Computed values

[PET-OMat-S (machine-learned potential)] Y2HfNbSi2 (P-4m2): B_0 = 88 GPa
[SevenNet-l3i5 (machine-learned potential)] BaCdPt2Ga (I-4m2, no. 119): B_0 = 74 GPa
[DFT (PBEsol)] NbSbO5 (P4/n): B_0 = 50 GPa
[rVV10] Hf3PtSe6Te2 (P2/m): B_0 = 33 GPa